{"compound": "wurtzite gallium nitride", "system": "Mn_Ga-Sn_Ga complex, charge 0, spin 5/2, about C1 symmetry, nucleus: Ga with 4 N at 1.91 to 1.96 Å, 3.19 Å from the atom with the most spin", "method": "PBEsol on HSE06 geometries", "remark": "the isotropic part lacks core polarization", "isotropic ⁶⁹Ga hyperfine coupling a [MHz]": 12.0, "axial ⁶⁹Ga hyperfine coupling b (A∥ = a + 2b) [MHz]": 0.66}